{"formula": "Sr2Rh4Sn3Sb", "sg": "C222", "case": "substitutional Pb impurity at the Sn site (5-fold site), sublattice concentration 1/9", "xc": "LDA", "density of states within about 0.4 eV of the Fermi level [states/eV per atom]": 0.584}
{"formula": "NiCu3", "sg": "I4/mmm", "case": "neutral Ni vacancy, 32-atom cell", "xc": "HSE03", "density of states within about 0.4 eV of the Fermi level [states/eV per atom]": 0.302}
{"formula": "Nb3CoSb", "sg": "P21/m", "xc": "LDA", "density of states within about 0.4 eV of the Fermi level [states/eV per atom]": 0.844}
{"formula": "YPt2Al3", "sg": "P-3m1", "case": "substitutional Sn impurity at the Al site, sublattice concentration 1/27", "xc": "r2SCAN+SOC", "density of states within about 0.4 eV of the Fermi level [states/eV per atom]": 0.350}
{"formula": "CaC2-type yttrium dicarbide", "xc": "r2SCAN+rVV10", "density of states within about 0.4 eV of the Fermi level [states/eV per atom]": 0.247}
{"formula": "Mg5Rh6P", "sg": "C2/m", "case": "substitutional Ni impurity at the Rh site (13-fold site), sublattice concentration 1/12", "xc": "HSE06", "density of states within about 0.4 eV of the Fermi level [states/eV per atom]": 0.247}
{"formula": "MgPt3", "sg": "Pm-3m", "case": "neutral Pt vacancy, 32-atom simulation cell", "xc": "HSE06", "density of states within about 0.4 eV of the Fermi level [states/eV per atom]": 0.605}
{"formula": "Ti6FeIn2", "sg": "P-62m", "case": "neutral Ti vacancy (13-fold site), 27-atom simulation cell", "xc": "r2SCAN", "density of states within about 0.4 eV of the Fermi level [states/eV per atom]": 1.050}
{"formula": "Sr2Cu4SnGe3", "sg": "P-4m2", "xc": "PBEsol", "density of states within about 0.4 eV of the Fermi level [states/eV per atom]": 0.410}
{"formula": "NiIn4", "sg": "R-3m", "xc": "HSE06", "density of states within about 0.4 eV of the Fermi level [states/eV per atom]": 0.378}
{"formula": "Mg6ZnIn2", "sg": "P-62m", "xc": "r2SCAN", "density of states within about 0.4 eV of the Fermi level [states/eV per atom]": 0.363}
{"formula": "YPdBC", "sg": "P4/nmm", "xc": "EV93", "density of states within about 0.4 eV of the Fermi level [states/eV per atom]": 0.216}